First-principles data

TiNbMo₂ (space group Pm, no. 6) / r2SCAN / lattice parameter a 2.826 Å / unit cell dimension b 4.502 Å / unit cell dimension c 5.228 Å / crystallographic density D_x 8.476 g/cm³ / average nearest-neighbour interatomic distance 2.689 Å / ∠(a, c) of the conventional cell 101.5 degrees